Computed values

BaPt3Al4 [P4/mmm], (102) surface; r²SCAN; workfunction 3.47 eV
cubic BaCa (110) [Pm-3m, no. 221]; r²SCAN+rVV10; workfunction 2.49 eV
ErPt [Cmcm], (111) surface; r²SCAN; workfunction 3.52 eV
Sr3Cu2Au2 [Immm], (010) surface; PBE; workfunction 2.56 eV
RaPd2P2 [P4/nmm], (102) surface; r²SCAN; workfunction 4.00 eV
β-V₂N (10-11) [P-31m, no. 162]; r²SCAN; workfunction 3.38 eV
cubic CeOs₃ (221) [Pm-3m, no. 221]; PBE; workfunction 3.93 eV
orthorhombic NbPtGe (001) [Pnma, no. 62]; r²SCAN; workfunction 4.53 eV
orthorhombic WMnB (201) [Pnma, no. 62]; r²SCAN; workfunction 4.43 eV
hexagonal BaTaSe₃ (11-20) [P6₃/mmc, no. 194]; PBE; workfunction 3.91 eV
rhombohedral La₂Ir₃Ge (0001) [R-3m, no. 166]; r²SCAN; workfunction 2.39 eV
trigonal PtAg₂ (10-10) [P-3m1, no. 164]; r²SCAN; workfunction 4.49 eV